Computed values

crystal & symmetry & functional & result \\
\hline
ZrCrPd14 & P4/mmm & r²SCAN & largest spin moment within a sphere 3.34 μB \\
SrFeGa$_3$ & Pm$\bar{3}$m & r²SCAN & largest spin moment within a sphere 1.89 μB \\
monoclinic CrO₃Si & C2/c & r²SCAN+U & largest spin moment within a sphere 3.14 μB \\
MnAu$_6$Al$_2$ & C2/m & r²SCAN & largest spin moment within a sphere 4.16 μB \\
Tl2CoI4 & P21/m & r²SCAN+U+rVV10 & largest spin moment within a sphere 2.57 μB \\
TlNpTiCl$_6$ & P$\bar{3}$1c & r²SCAN+U & largest spin moment within a sphere 3.70 μB \\
ZrFeP & Pnma & r²SCAN & largest spin moment within a sphere 2.31 μB; mean spin splitting in the top 1 eV of filled states 0.076 eV; mean spin splitting in the bottom 1 eV of empty states 0.049 eV; largest spin polarisation of a current 5 %; best other order less best altermagnet 29 meV per magnetic atom \\
KCoH$_3$ & P6$_3$/mmc & r²SCAN & largest spin moment within a sphere 0.95 μB \\